Simulation summary

crystal	case	theory	remark	thermodynamic threshold (T = 0 K) [eV]
gas-phase electron-impact dissociative ionization FeF3 + e⁻ → F⁺ + FeF2 + 2e⁻	-	CCSD(T)//ωB97X-D3(BJ)	not checked against measurements	21.06
electron-induced heterolytic cleavage of gas-phase NbCl into the Nb cation and the Cl anion	-	CCSD(T)//ωB97X-D3(BJ)	not checked against measurements; an atom's spin-orbit lowering may be too small	7.75
gas-phase dissociative ionization e⁻ + Hf(MeCp)(NMe2)3 → Hf(NMe2)3⁺ + MeCp + 2 e⁻	-	r2SCAN-D4//ωB97X-D3(BJ)	not checked against measurements	9.29
the gas-phase ion-pair formation e⁻ + Sr(allyl) → Sr⁺ + allyl⁻ + e⁻	-	CCSD(T)//ωB97X-D3(BJ)	not checked against measurements	6.71
reaction Ni(NH3)(g) + e⁻ → Ni⁻(g) + NH3(g)	-	B2GP-PLYP-D3(BJ)//ωB97X-D3(BJ)	not checked against measurements; a ground state's spin is unsure	-0.33
electron-attachment-induced cleavage of vapor-phase WOS2 into neutral WOS and the atomic sulfur anion	-	ωB97M-V//ωB97X-D3(BJ)	not checked against measurements; a ground state's spin is unsure; spin-contaminated	2.39
the gas-phase dissociative electron attachment e⁻ + MoF(OH) → Mo(OH) + F⁻	-	PBE0-D3(BJ)//ωB97X-D3(BJ)	not checked against measurements	2.05
e + SiH2FI → H + SiHFI+ + 2e (dissociative ionization, gas phase)	-	B2GP-PLYP-D3(BJ)//ωB97X-D3(BJ)	not checked against measurements	11.46
dissociative electron capture by gaseous CHF2OCH3 to form the CHF2O⁻ anion and neutral CH3	parent molecule: difluoromethyl methyl ether	ωB97M-V//ωB97X-D3(BJ)	not checked against measurements	0.21
gas-phase electron-impact dissociative ionization SbHCl + e⁻ → H⁺ + SbCl + 2e⁻	-	ωB97M-V//ωB97X-D3(BJ)	not checked against measurements	15.97
gas-phase dissociative ionization e⁻ + IrCp(CO)(CNMe) → IrCp(CO) + CNMe⁺ + 2 e⁻	CNMe: methyl isocyanide	r2SCAN-D4//ωB97X-D3(BJ)	not checked against measurements; a ground state's spin is unsure	14.15
reaction SeH(NCO)(g) + e⁻ → Se(NCO)⁺(g) + H⁻(g) + e⁻	-	CCSD(T)//ωB97X-D3(BJ)	not checked against measurements	11.37
the gas-phase dissociative electron attachment e⁻ + Mo(iPrCp)H2 → Mo(iPrCp)H⁻ + H	-	PBE0-D3(BJ)//ωB97X-D3(BJ)	not checked against measurements; a ground state's spin is unsure	1.90
free-electron attachment to vapor-phase CF2ICF2I releasing one fluorine atom and leaving CF2ICFI⁻ as a loosely bound adduct of its fragments	parent molecule: tetrafluoro-1,2-diiodoethane	CCSD(T)//ωB97X-D3(BJ)	not checked against measurements	1.54
gas-phase DEA reaction CH2SiH3 + e⁻ → SiH3CH⁻ + H	parent molecule: silylmethyl radical	B2GP-PLYP-D3(BJ)//ωB97X-D3(BJ)	not checked against measurements	3.31
the gas-phase dissociative ionization e⁻ + Cl2 → Cl⁺ + Cl + 2 e⁻	parent molecule: chlorine	ωB97M-V//ωB97X-D3(BJ)	-	15.48